First-principles data

Nb3V2Cr in Cmmm by PET-OMat-S (machine-learned potential) (remark: doubtful: the cell and its end members may not have kept one structure) → V5Cr–Nb5Cr mixing energy (Cmmm endmembers as reference) 31.24 meV per atom